## CaCu2Ga2 (#139)
DFT-r2SCAN results
net magnetization: 0.00 μB per atom

## NiMnO2F2 (#65)
r²SCAN+rVV10 results
net magnetization: 0.00 μB per atom

## CrFeAs (#189)
DFT-PBE results
net magnetization: 0.00 μB per atom

## ScOs2Ga5 (#139)
DFT-r2SCAN results
net magnetization: 0.00 μB per atom